When PbLa4Se3 (I4/mmm) is calculated with r²SCAN, the shear modulus is 35 GPa and the Young's modulus is 89 GPa. When Au4InSb3 (P-6m2) is calculated with r2SCAN+rVV10, the shear modulus is 21 GPa and the Young's modulus is 59 GPa.